{"compound": "IrRh", "space_group": "P4/mmm", "method": "optB86b-vdW", "product of resistivity and electron mean free path in the ab plane [10⁻¹⁶ Ω m²]": 3.626, "bulk resistivity × MFP, c direction [10⁻¹⁶ Ω m²]": 3.846}
{"compound": "V4CN", "space_group": "#164", "method": "DFT (PBEsol)", "product of resistivity and electron mean free path in the ab plane [10⁻¹⁶ Ω m²]": 10.71, "bulk resistivity × MFP, c direction [10⁻¹⁶ Ω m²]": 10.58, "Poisson's ratio from the Hill-averaged bulk and shear moduli": 0.266, "aggregate compressional wave velocity VP [km/s]": 8.342, "isotropic aggregate VS [km/s]": 4.712, "Debye temperature (elastic) [K]": 714.4}